Simulation summary

Task: estimate the PBE+D4 result for ordered AlP₀.₅As₀.₅ (#156) (remark: doubtful: it includes the strain energy of another functional's geometry).
Answer: E_form -0.5 eV atom⁻¹